Relaxed structures from a DFT study of a Si vacancy near the interface of HfO2/SiO2 on Si(110)

They can include metastable forms and reference structures, such as a clean host or a free molecule. Learned potentials proposed many of the starting structures, and made any amorphous part.

A periodic cell (H4Hf34O130Si121, charge -4), relaxed in r2SCAN:
289
Lattice="10.8885 0 0 0 11.549 0 -0.6497 0.8591 35.8661" pbc="T T T"
Si 2.399 5.865 0.2
Si 8.019 6.006 0.316
Si 1.172 7.921 0.346
Si 6.715 7.986 0.295
Si 2.538 9.879 0.273
Si 6.754 3.972 0.384
Si 7.909 10.052 0.369
Si 6.494 0.391 0.54
Si 2.587 2.146 0.5
Si 8.102 2.062 0.545
Si 1.221 0.242 0.584
Si 1.105 3.953 0.567
Si 3.923 5.969 2.111
Si 5.304 7.914 2.213
Si 3.883 9.806 2.245
Si 5.352 4.074 2.311
Si 9.33 5.984 2.311
Si 10.725 7.919 2.316
Si 9.328 9.861 2.3
Si 5.184 0.211 2.422
Si 9.427 2.106 2.446
Si 3.929 2.184 2.408
Si 10.767 0.18 2.483
Si 10.696 4.061 2.48
Si 2.605 5.977 4.159
Si 1.196 7.885 4.244
Si 6.605 7.905 4.202
Si 2.571 9.793 4.228
Si 7.994 9.813 4.248
Si 1.254 0.184 4.342
Si 6.632 0.191 4.279
Si 7.984 2.124 4.295
Si 2.551 2.161 4.312
Si 1.206 4.089 4.348
Si 6.652 4.07 4.275
Si 7.998 6.001 4.254
Si 3.945 5.956 6.147
Si 5.258 7.903 6.142
Si 5.279 0.2 6.198
Si 10.731 0.201 6.199
Si 3.924 2.135 6.222
Si 9.357 2.115 6.217
Si 5.339 4.028 6.234
Si 9.366 5.975 6.179
Si 10.744 7.89 6.188
Si 3.895 9.84 6.19
Si 9.364 9.814 6.183
Si 10.73 4.051 6.269
Si 6.627 7.853 8.046
Si 6.695 0.226 8.078
Si 2.512 2.135 8.12
Si 6.787 3.908 8.133
Si 8.006 5.937 8.097
Si 2.575 5.95 8.093
Si 1.244 7.921 8.102
Si 7.97 9.785 8.103
Si 2.489 9.917 8.119
Si 1.023 0.284 8.214
Si 1.16 4.071 8.24
Si 8.281 1.991 8.311
Si 10.164 0.668 9.923
Si 9.492 5.971 9.922
Si 5.236 7.872 9.948
Si 3.897 2.116 10.038
Si 5.375 3.968 10.027
Si 3.959 5.889 10.032
Si -0.162 7.968 9.982
Si 3.913 9.845 10.019
Si 9.387 9.945 9.986
Si 5.314 11.75 9.997
Si 10.541 3.879 10.069
Si 0.94 11.817 11.611
Si 8.429 1.912 11.807
Si 2.33 2.166 11.847
Si 7.003 3.856 11.777
Si 8.097 5.93 11.773
Si 6.713 7.824 11.761
Si 1.278 7.874 11.848
Si 8.021 9.778 11.91
Si 2.434 9.923 11.884
Si 6.759 11.788 11.866
Si 0.999 4.088 12.047
Si 2.57 5.915 11.979
Si 5.462 4.005 13.498
Si 5.171 0.4 13.57
Si 3.839 2.3 13.571
Si 5.358 7.985 13.624
Si 4.046 9.916 13.645
Si -0.067 7.764 13.738
Si -0.117 11.697 13.673
Si 4.136 5.942 13.762
Si 9.304 5.962 13.777
Si 9.492 9.666 13.788
Si 9.227 1.863 14.062
Si 10.476 3.951 14.107
O 1.269 11.743 14.645
H 5.787 0.602 14.889
H 8.334 6.208 14.887
O 6.31 8.37 14.919
O 3.324 2.725 15.129
O 5.681 3.871 15.19
O 0.822 7.796 15.171
O 3.581 5.416 15.269
O 8.766 9.29 15.25
O 3.806 9.683 15.289
O 8.272 1.449 15.391
O 0.28 4.195 15.645
Si 4.157 3.968 15.834
Si 7.285 9.192 15.89
O 6.88 10.747 16.141
Si 1.272 11.489 16.222
O 0.42 10.129 16.458
Si 7.665 0.553 16.596
Si 0.92 8.59 16.557
Si 3.453 9.857 16.827
O 2.713 11.298 16.928
O 0.568 1.15 16.97
Si -0.088 4.455 17.177
O 2.43 8.627 17.153
O 7.203 8.397 17.291
O 4.08 3.874 17.437
O 9.444 5.338 17.364
O 6.596 1.402 17.491
O 8.848 11.621 17.614
O -0.023 7.955 17.684
O 10.453 3.13 18.043
O 1.102 5.197 18.005
O 4.556 9.835 18.021
Si 0.521 1.89 18.378
O 7.083 5.822 18.623
Si 8.671 5.696 18.712
O 1.973 2.285 19.01
Si 6.545 1.75 19.075
Hf 6.872 7.876 19.121
O 9.007 7.273 19.166
Si 10.512 7.938 19.236
O 7.36 3.099 19.374
Hf 3.741 3.587 19.367
Hf 9.168 11.088 19.455
O -0.056 0.957 19.609
Si 1.3 5.476 19.608
O 4.774 7.815 19.59
Si 4.227 9.393 19.567
O 5.034 1.982 19.652
O 7.77 9.558 19.78
O 7.304 0.542 19.906
O 2.878 5.517 19.872
O 0.611 6.913 19.997
O 10.419 9.379 19.973
O 2.734 9.719 20.041
O 9.017 4.942 20.106
O 0.609 4.313 20.498
O 5.064 4.748 20.471
Hf 7.011 4.478 20.743
O 5.244 10.02 20.654
Hf 1.663 1.449 21.048
O 6.712 6.671 20.996
O 3.06 2.889 21.186
Hf 4.469 6.578 21.35
Hf 6.921 10.688 21.499
O 9.051 11.249 21.507
O 3.191 11.935 21.681
Hf 10.119 4.641 21.924
O 3.07 7.93 21.954
O 0.727 11.167 21.981
O 6.383 3.038 22.097
O 9.561 7.38 22.088
Hf 2.488 9.964 22.052
Hf 9.987 9.39 22.204
Hf 4.572 2.017 22.255
O 7.814 9.15 22.526
O 8.093 4.978 22.558
O 5.806 11.909 22.558
O 9.48 2.828 22.654
O 1.058 2.102 22.846
O 3.382 5.591 22.783
Hf 7.726 7.089 22.776
O 0.943 8.761 22.912
O 0.532 5.522 23.017
O 5.595 7.398 23.07
Hf 10.181 0.838 23.213
Hf 1.792 6.981 23.421
Hf 7.61 2.864 23.727
O 3.764 9.99 23.705
O 3.659 3.051 23.837
O 8.289 0.961 23.95
O 9.784 10.449 23.876
O 5.928 4.763 24.459
Hf 4.872 11.671 24.475
Hf 3.969 4.923 24.565
Hf 4.926 8.517 24.578
O 6.317 10.087 24.585
O 6.005 1.898 24.704
Hf 1.889 2.342 24.756
O 8.312 6.753 24.751
O 3.315 7.153 24.822
O 0.166 1.139 25.024
O 3.069 0.794 25.3
O 2.002 4.346 25.329
O 0.646 6.852 25.369
Hf 8.257 10.582 25.363
O 7.906 3.529 25.632
Hf 7.12 5.461 25.99
O 5.845 7.118 26.008
O 9.697 9.262 26.031
Hf 9.758 7.38 26.109
O 8.843 12.046 26.508
O 4.482 9.283 26.57
O 5.236 11.879 26.609
Hf 6.349 2.357 26.676
O 3.835 5.477 26.689
Hf 1.685 5.724 26.821
O 1.548 2.083 26.91
O 7.348 9.873 27.054
Hf -0.15 12.095 27.051
O 4.326 2.615 27.186
O 8.543 6.177 27.335
Hf 3.215 0.826 27.396
O 6.172 4.304 27.375
Hf 4.428 7.396 27.443
O 1.699 10.861 27.392
O 0.086 4.69 27.584
O 2.417 7.613 27.611
Hf 5.696 10.258 27.862
O -0.146 7.425 27.988
Hf 1.08 9.072 28.262
Hf 4.355 4.234 28.413
O 6.788 1.729 28.482
O -0.471 1.776 28.509
O 2.41 4.595 28.506
O 10.344 10.47 28.488
Hf 0.996 3.068 28.707
O 5.326 8.56 28.931
Hf 9.728 5.715 28.971
O 4.88 6.109 29.023
O 4.27 11.477 29.007
O 2.584 1.861 29.291
O 8.005 11.367 29.622
O 8.199 4.69 29.748
Si 9.451 10.68 29.828
Si 7.275 1.232 29.925
O 0.141 4.377 30.139
O 1.677 8.997 30.086
O 4.642 3.338 30.315
O 9.099 9.228 30.35
Hf 4.068 1.173 30.579
O 8.306 2.25 30.62
O 9.713 6.802 30.64
Hf 5.32 7.264 30.62
O 6.003 0.974 30.884
O -0.525 11.502 30.875
Si 8.129 3.794 31.081
O 7.182 7.552 31.074
Si 8.741 7.936 31.223
O 3.947 8.436 31.364
Si 2.352 8.511 31.492
O 0.379 2.34 31.629
Si 0.012 3.927 31.705
Si 5.146 4.084 31.718
O 4.786 5.635 31.701
O 6.746 3.94 31.894
O 1.771 7.054 31.901
Si -0.261 0.921 32.125
O 9.351 4.122 32.122
O 3.269 11.784 32.114
O 1.08 4.673 32.659
O 1.955 9.527 32.673
O 4.392 3.139 32.825
O 8.972 8.365 32.767
O 9.252 1.139 32.938
Si 2.254 11.047 33.141
O 0.836 11.81 33.091
Si 1.266 6.213 33.18
O -0.21 6.639 33.642
Si 9.565 7.7 34.099
Si 8.958 1.175 34.525
Si 4.348 3.08 34.464
O 2.251 6.428 34.465
O 2.725 10.968 34.697
O 8.135 2.514 34.93
O 2.805 3.08 34.942
O 8.41 6.902 34.893
O 8.186 11.347 34.917
O 5.042 1.709 34.998
O 5.115 4.428 34.961
O -0.626 8.847 35.001
H 5.174 8.813 34.958
O -0.498 1.284 35.224
H -0.474 4.639 35.278

A periodic cell (H4Hf34O130Si121, charge +1, net moment 1 μB), relaxed in r2SCAN:
289
Lattice="10.8885 0 0 0 11.549 0 -0.6497 0.8591 35.8661" pbc="T T T"
Si 2.367 5.869 0.166
Si 7.994 6.022 0.243
Si 6.684 7.997 0.25
Si 2.513 9.886 0.239
Si 6.737 3.983 0.336
Si 1.148 7.931 0.312
Si 7.876 10.058 0.343
Si 6.472 0.399 0.529
Si 8.078 2.07 0.513
Si 2.555 2.157 0.474
Si 1.073 3.96 0.542
Si 1.203 0.248 0.554
Si 3.9 5.983 2.075
Si 9.308 6 2.242
Si 5.271 7.934 2.169
Si 3.858 9.827 2.215
Si 5.328 4.089 2.266
Si 10.692 7.94 2.282
Si 9.29 9.88 2.283
Si 5.152 0.231 2.408
Si 9.41 2.118 2.419
Si 3.905 2.205 2.385
Si 10.742 0.188 2.453
Si 10.663 4.078 2.453
Si 2.573 6.006 4.113
Si 6.577 7.92 4.148
Si 6.625 4.092 4.224
Si 7.96 6.027 4.162
Si 1.172 7.913 4.2
Si 2.559 9.809 4.2
Si 7.946 9.844 4.229
Si 1.233 0.201 4.305
Si 6.584 0.233 4.269
Si 7.958 2.144 4.26
Si 2.515 2.182 4.284
Si 1.188 4.113 4.312
Si 5.258 4.08 6.148
Si 3.882 5.99 6.106
Si 9.326 6.021 6.064
Si 5.28 7.887 6.111
Si 10.732 7.915 6.141
Si 3.941 9.831 6.131
Si 9.348 9.829 6.138
Si 10.71 0.213 6.158
Si 5.215 0.254 6.19
Si 9.354 2.149 6.172
Si 3.825 2.212 6.237
Si 10.676 4.113 6.211
Si 1.217 0.236 8.035
Si 6.654 4.046 8.05
Si 8.067 5.939 8.027
Si 6.652 7.851 8.028
Si 1.245 7.979 8.048
Si 6.628 0.194 8.069
Si 8.006 2.119 8.106
Si 2.529 6.004 8.085
Si 7.974 9.793 8.061
Si 2.61 9.878 8.068
Si 2.376 2.289 8.178
Si 0.905 4.288 8.291
Si 9.761 5.721 9.677
Si -0.115 7.833 9.94
Si 10.69 11.64 9.854
Si 9.389 2.009 10.016
Si 3.91 2.146 9.989
Si 5.336 4.028 10
Si 3.935 5.924 10.015
Si 5.302 7.856 9.951
Si 9.339 9.733 9.979
Si 3.944 9.802 10.037
Si 5.279 11.742 9.989
Si 8.338 5.828 11.613
Si 2.31 2.051 11.718
Si 6.859 7.752 11.704
Si 1.099 11.608 11.748
Si 6.907 3.988 11.784
Si 1.237 7.811 11.879
Si 6.673 11.749 11.889
Si 8.141 2.025 11.999
Si 2.625 5.933 12.005
Si 2.559 9.762 11.979
Si 8.053 9.777 11.959
Si 1.357 3.964 12.468
Si 5.422 4.137 13.516
Si 5.075 0.473 13.578
Si 3.768 2.462 13.552
Si 5.529 7.991 13.618
Si 9.364 5.901 13.717
Si 4.162 9.888 13.741
Si -0.118 11.668 13.716
Si 4.145 6.056 13.824
Si -0.053 7.736 13.808
Si 9.515 9.648 13.869
Si 9.25 1.861 14.128
Si 10.528 3.925 14.231
O 1.262 11.855 14.649
H 8.263 6.048 14.715
H 5.636 0.892 14.883
O 6.49 8.311 14.898
O 3.279 2.839 15.105
O 5.655 3.93 15.178
O 0.861 7.762 15.201
O 3.582 5.519 15.306
O 8.824 9.338 15.339
O 8.244 1.49 15.396
O 3.991 9.605 15.364
O 0.296 4.21 15.722
Si 4.141 4.052 15.856
Si 7.312 9.244 15.931
O 6.85 10.81 15.995
Si 1.303 11.519 16.224
O 0.483 10.133 16.364
Si 7.614 0.575 16.614
Si 0.962 8.601 16.579
O 2.779 11.326 16.831
Si 3.513 9.877 16.875
O 0.562 1.131 17.004
O 2.469 8.661 17.166
Si -0.122 4.485 17.253
O 4.075 3.918 17.433
O 9.413 5.373 17.355
O 7.161 8.538 17.352
O 6.53 1.398 17.516
O 8.782 11.611 17.613
O -0.003 8.014 17.7
O 10.417 3.131 18.05
O 1.071 5.242 18.037
O 4.561 9.926 18.103
Si 0.501 1.903 18.404
O 7.054 5.907 18.613
Si 8.642 5.768 18.704
O 1.952 2.31 19.007
Si 6.516 1.803 19.104
O 8.993 7.343 19.142
Hf 6.85 7.944 19.192
O 7.305 3.174 19.32
Si 10.496 8.002 19.252
Hf 3.664 3.715 19.365
Hf 9.123 11.127 19.494
O -0.088 0.981 19.629
Si 1.259 5.539 19.645
O 5.008 2.055 19.744
O 4.774 7.908 19.663
Si 4.239 9.49 19.661
O 2.846 5.579 19.865
O 7.729 9.622 19.884
O 7.27 0.616 19.961
O 0.587 6.978 20.02
O 10.394 9.447 19.969
O 9 4.997 20.083
O 2.743 9.817 20.119
O 0.582 4.352 20.499
O 5.033 4.783 20.497
Hf 7.005 4.549 20.727
O 5.25 10.125 20.746
O 6.713 6.724 21.002
Hf 1.618 1.467 21.084
O 3.007 2.964 21.142
Hf 4.489 6.642 21.425
O 9.044 11.298 21.527
Hf 6.924 10.776 21.62
O 3.185 12.036 21.792
Hf 10.096 4.673 21.938
Hf 4.595 2.111 22.002
O 3.087 7.969 22.009
O 0.731 11.206 21.994
O 6.401 3.058 22.051
O 9.549 7.446 22.085
Hf 2.495 10.001 22.142
Hf 10.001 9.437 22.234
O 8.073 5.03 22.531
O 7.801 9.215 22.596
O 5.661 12.01 22.631
O 9.454 2.885 22.691
O 1.024 2.167 22.832
O 3.405 5.579 22.801
Hf 7.738 7.132 22.814
O 0.951 8.787 22.948
O 0.525 5.553 23.002
O 5.609 7.41 23.096
Hf 10.143 0.886 23.237
Hf 1.786 6.987 23.461
O 3.758 2.895 23.731
Hf 7.583 2.917 23.752
O 3.79 10.023 23.756
O 8.232 0.98 23.878
O 9.794 10.495 23.892
O 5.981 4.69 24.441
Hf 4.015 4.842 24.545
Hf 4.888 8.497 24.627
O 6.295 10.129 24.624
Hf 4.976 11.68 24.587
O 6.049 1.883 24.789
Hf 1.908 2.3 24.753
O 8.339 6.747 24.752
O 3.337 7.13 24.833
O 0.184 1.154 25.015
O 3.133 0.77 25.262
O 2.078 4.283 25.276
O 0.687 6.818 25.364
Hf 8.282 10.54 25.413
O 7.961 3.526 25.647
Hf 7.153 5.455 26.013
O 5.864 7.088 25.999
O 9.735 9.234 26.012
Hf 9.8 7.351 26.125
O 8.864 12.039 26.487
O 4.518 9.248 26.604
O 5.284 11.817 26.644
Hf 6.443 2.352 26.739
O 3.886 5.425 26.654
Hf 1.743 5.685 26.814
O 1.594 2.051 26.889
O 7.376 9.815 27.067
Hf -0.111 12.073 27.055
O 4.393 2.574 27.174
O 8.578 6.148 27.332
Hf 3.254 0.798 27.415
O 6.223 4.288 27.395
O 1.734 10.845 27.381
Hf 4.46 7.347 27.466
O 0.136 4.668 27.57
O 2.448 7.559 27.612
Hf 5.742 10.208 27.93
O -0.119 7.411 27.987
Hf 1.113 9.049 28.266
Hf 4.392 4.182 28.419
O 6.787 1.694 28.539
O -0.436 1.756 28.494
O 2.453 4.562 28.48
O -0.516 10.457 28.47
Hf 1.031 3.049 28.703
O 5.36 8.506 28.948
Hf 9.764 5.675 28.98
O 4.896 6.061 29.033
O 4.295 11.44 29.018
O 2.629 1.835 29.261
O 7.999 11.31 29.617
O 8.242 4.63 29.734
Si 9.459 10.634 29.807
Si 7.288 1.177 29.972
O 0.184 4.34 30.138
O 1.712 8.98 30.084
O 4.669 3.295 30.314
O 9.118 9.16 30.271
Hf 4.092 1.14 30.591
O 8.332 2.196 30.639
O 9.743 6.751 30.646
Hf 5.341 7.214 30.644
O 6.018 0.918 30.931
O -0.536 11.455 30.872
Si 8.156 3.749 31.078
O 7.207 7.499 31.08
Si 8.764 7.899 31.19
O 3.972 8.4 31.374
Si 2.378 8.484 31.492
O 0.399 2.297 31.631
Si 0.035 3.887 31.705
Si 5.17 4.046 31.713
O 4.797 5.591 31.717
O 6.769 3.903 31.887
O 1.78 7.03 31.893
Si -0.264 0.883 32.113
O 9.375 4.085 32.119
O 3.254 11.774 32.114
O 1.083 4.648 32.674
O 9.015 8.379 32.72
O 1.977 9.493 32.683
O 4.398 3.101 32.815
O 9.246 1.117 32.926
Si 2.244 11.022 33.127
O 0.811 11.761 33.102
Si 1.269 6.194 33.165
O -0.195 6.636 33.666
Si 9.566 7.705 34.056
Si 4.325 3.071 34.441
Si 8.938 1.175 34.498
O 2.251 6.415 34.466
O 2.72 10.963 34.694
O 8.384 6.919 34.837
O 8.108 2.513 34.915
O 2.784 3.09 34.937
O 5.088 4.423 34.943
H 5.124 8.839 34.931
O 8.17 11.352 34.919
O 5.002 1.705 35.013
O 10.226 8.852 34.996
O -0.532 1.306 35.226
H -0.538 4.64 35.283

A periodic cell (H4Hf34O130Si121, charge +3, net moment 1 μB), relaxed in r2SCAN:
289
Lattice="10.8885 0 0 0 11.549 0 -0.6497 0.8591 35.8661" pbc="T T T"
Si 2.37 5.845 0.137
Si 7.997 6.006 0.224
Si 6.652 7.984 0.231
Si 2.526 9.875 0.214
Si 6.709 3.972 0.327
Si 1.124 7.929 0.301
Si 7.869 10.039 0.329
Si 2.551 2.146 0.441
Si 1.173 0.237 0.541
Si 6.44 0.394 0.506
Si 8.076 2.052 0.488
Si 1.037 3.947 0.51
Si 3.876 5.973 2.066
Si 9.293 5.995 2.232
Si 5.262 7.913 2.158
Si 3.835 9.819 2.208
Si 5.321 4.074 2.262
Si 10.693 7.924 2.281
Si 9.275 9.868 2.273
Si 5.143 0.214 2.396
Si 10.737 0.168 2.45
Si 9.393 2.108 2.403
Si 3.88 2.2 2.366
Si 10.662 4.061 2.438
Si 2.563 5.993 4.109
Si 6.56 7.909 4.139
Si 7.946 2.13 4.246
Si 6.612 4.084 4.22
Si 7.953 6.011 4.155
Si 1.159 7.903 4.204
Si 2.547 9.795 4.199
Si 7.936 9.824 4.218
Si 1.221 0.193 4.302
Si 6.576 0.22 4.253
Si 2.506 2.167 4.274
Si 1.177 4.104 4.302
Si 5.246 4.069 6.14
Si 3.866 5.977 6.105
Si 9.312 6.012 6.061
Si 5.265 7.871 6.104
Si 10.721 7.901 6.143
Si 3.93 9.818 6.128
Si 9.333 9.813 6.131
Si 5.205 0.238 6.167
Si 10.695 0.192 6.152
Si 9.354 2.135 6.15
Si 3.821 2.198 6.223
Si 10.665 4.103 6.2
Si 1.218 0.223 8.011
Si 8.049 5.939 8.022
Si 6.629 7.846 8.025
Si 1.233 7.964 8.048
Si 7.964 2.122 8.057
Si 6.623 4.058 8.054
Si 2.52 5.991 8.093
Si 7.966 9.778 8.057
Si 2.605 9.859 8.073
Si 6.604 11.716 8.06
Si 2.385 2.268 8.165
Si 0.912 4.254 8.266
Si 9.707 5.744 9.697
Si -0.156 11.594 9.858
Si 9.177 1.746 10.027
Si 3.898 2.142 9.992
Si 5.315 4.026 10.004
Si 3.921 5.925 10.027
Si -0.105 7.827 9.955
Si 5.293 7.853 9.955
Si 9.312 9.709 9.988
Si 3.932 9.796 10.049
Si 5.268 11.739 9.986
Si 8.322 5.845 11.645
Si 2.296 2.053 11.717
Si 6.846 7.762 11.711
Si 6.882 4.012 11.784
Si 1.096 11.608 11.781
Si 1.235 7.812 11.904
Si 6.675 11.739 11.874
Si 2.625 5.934 12.023
Si 2.561 9.764 12.001
Si 8.064 9.774 11.987
Si 8.131 2.065 12.064
Si 1.364 3.964 12.498
Si 5.412 4.154 13.528
Si 5.077 0.509 13.577
Si 3.751 2.491 13.556
Si 5.532 8.004 13.637
Si 9.358 5.906 13.744
Si -0.119 11.673 13.748
Si 4.141 6.077 13.846
Si -0.05 7.733 13.839
Si 4.181 9.911 13.758
Si 9.527 9.65 13.91
Si 9.263 1.867 14.187
Si 10.534 3.937 14.264
O 1.272 11.889 14.646
H 8.25 6.045 14.733
H 5.656 0.951 14.866
O 6.524 8.323 14.879
O 3.269 2.854 15.102
O 5.647 3.934 15.175
O 0.879 7.742 15.209
O 3.58 5.524 15.31
O 8.23 1.505 15.41
O 8.831 9.341 15.363
O 4.039 9.637 15.374
O 0.314 4.227 15.731
Si 4.136 4.058 15.877
Si 7.311 9.256 15.951
O 6.85 10.825 15.963
Si 1.318 11.529 16.226
O 0.515 10.128 16.308
Si 7.605 0.573 16.638
Si 0.987 8.602 16.585
O 2.798 11.342 16.816
Si 3.538 9.898 16.891
O 0.557 1.122 17.006
O 2.501 8.67 17.144
Si -0.113 4.497 17.273
O 9.419 5.38 17.347
O 4.074 3.916 17.441
O 7.139 8.55 17.355
O 6.517 1.393 17.522
O 8.782 11.598 17.604
O 0.018 8.039 17.705
O 10.424 3.129 18.038
O 1.08 5.258 18.04
O 4.575 9.951 18.117
Si 0.505 1.903 18.411
O 7.059 5.921 18.596
Si 8.644 5.777 18.7
O 1.956 2.306 19.005
Si 6.512 1.805 19.117
O 9.003 7.353 19.127
Hf 6.85 7.944 19.216
O 7.304 3.178 19.311
Si 10.502 8.012 19.259
Hf 3.667 3.721 19.39
Hf 9.12 11.128 19.508
O -0.091 0.981 19.627
Si 1.267 5.55 19.654
O 4.777 7.917 19.66
Si 4.248 9.499 19.677
O 5.006 2.058 19.751
O 2.854 5.588 19.869
O 7.734 9.624 19.887
O 7.27 0.617 19.963
O 0.598 6.991 20.02
O 10.399 9.457 19.971
O 9.003 5.001 20.074
O 2.75 9.829 20.12
O 0.585 4.358 20.491
O 5.041 4.788 20.5
Hf 7.012 4.548 20.729
O 5.261 10.123 20.764
O 6.723 6.728 20.996
Hf 1.622 1.46 21.091
O 3.007 2.966 21.147
Hf 4.493 6.648 21.434
O 9.048 11.301 21.529
Hf 6.932 10.78 21.641
O 3.191 12.039 21.801
Hf 10.102 4.673 21.939
Hf 4.599 2.114 22.015
O 6.408 3.058 22.048
O 3.093 7.975 22.009
O 0.735 11.208 21.995
O 9.558 7.449 22.077
Hf 10.011 9.439 22.241
Hf 2.502 10.003 22.151
O 8.081 5.034 22.526
O 7.812 9.216 22.6
O 5.665 12.016 22.636
O 9.458 2.886 22.691
O 1.028 2.171 22.832
O 3.411 5.581 22.799
Hf 7.75 7.133 22.816
O 0.532 5.554 23
O 0.958 8.79 22.953
O 5.619 7.41 23.093
Hf 10.148 0.89 23.243
Hf 1.79 6.987 23.465
O 3.763 2.901 23.733
Hf 7.588 2.916 23.753
O 3.797 10.023 23.761
O 8.233 0.977 23.876
O 9.8 10.498 23.895
O 5.992 4.693 24.438
Hf 4.025 4.849 24.545
Hf 4.898 8.496 24.626
O 6.304 10.13 24.622
Hf 4.982 11.68 24.59
O 6.054 1.886 24.791
Hf 1.914 2.306 24.751
O 8.351 6.753 24.752
O 3.347 7.127 24.834
O 0.189 1.16 25.017
O 3.139 0.774 25.26
O 2.087 4.29 25.278
O 0.693 6.825 25.364
Hf 8.29 10.543 25.415
O 7.971 3.526 25.646
Hf 7.165 5.455 26.009
O 5.873 7.087 25.997
O 9.753 9.246 26.019
Hf 9.808 7.362 26.125
O 8.864 12.045 26.491
O 4.53 9.245 26.605
O 5.292 11.815 26.646
Hf 6.459 2.352 26.739
O 3.895 5.428 26.655
Hf 1.751 5.693 26.811
O 1.602 2.052 26.885
O 7.388 9.809 27.069
Hf -0.108 12.071 27.052
O 4.403 2.572 27.17
O 8.586 6.154 27.333
Hf 3.261 0.798 27.405
O 6.234 4.289 27.391
O 1.741 10.846 27.379
Hf 4.473 7.347 27.465
O 0.14 4.67 27.567
O 2.461 7.564 27.614
Hf 5.753 10.207 27.924
O -0.107 7.409 27.989
Hf 1.127 9.051 28.258
Hf 4.398 4.184 28.401
O -0.421 1.748 28.503
O 6.788 1.697 28.546
O 2.459 4.57 28.479
O -0.508 10.452 28.468
Hf 1.041 3.05 28.682
Hf 9.774 5.676 28.965
O 4.909 6.059 29.035
O 5.366 8.509 28.956
O 4.302 11.437 29.017
O 2.639 1.841 29.259
O 8.012 11.316 29.626
O 8.25 4.639 29.738
Si 9.466 10.629 29.799
Si 7.295 1.181 29.974
O 0.19 4.326 30.139
O 1.723 8.994 30.087
O 4.683 3.295 30.302
O 9.112 9.157 30.265
Hf 4.103 1.141 30.571
O 8.341 2.199 30.647
Hf 5.35 7.218 30.634
O 9.762 6.745 30.651
O 6.026 0.925 30.94
O -0.517 11.433 30.876
Si 8.161 3.754 31.075
O 7.216 7.483 31.094
Si 8.771 7.888 31.172
O 3.981 8.394 31.393
Si 2.388 8.492 31.484
O 0.406 2.291 31.661
Si 0.035 3.879 31.698
Si 5.182 4.054 31.687
O 4.797 5.594 31.723
O 6.775 3.906 31.895
O 1.774 7.043 31.895
Si -0.255 0.87 32.102
O 9.379 4.082 32.129
O 3.251 11.794 32.118
O 1.079 4.644 32.681
O 9.031 8.373 32.71
O 1.988 9.492 32.694
O 4.401 3.105 32.797
O 9.243 1.094 32.911
Si 1.273 6.188 33.146
Si 2.244 11.028 33.107
O 0.803 11.754 33.127
O -0.171 6.636 33.715
Si 9.565 7.697 34.037
Si 4.311 3.063 34.402
Si 8.913 1.16 34.463
O 2.267 6.398 34.461
O 2.726 10.973 34.693
O 8.377 6.91 34.827
O 8.09 2.502 34.895
O 2.77 3.078 34.915
H 5.097 8.816 34.912
O 8.124 11.35 34.9
O 4.981 1.699 35.002
O 5.065 4.405 34.952
O 10.19 8.843 35.014
O -0.579 1.274 35.244
H -0.578 4.591 35.263
